First-principles data

r2SCAN+rVV10 gives HgC₂NH₈Br₃ (space group #11) a depth of the self-trapped hole's level of 2.52 eV and a hole self-trapping energy of 0.98 eV.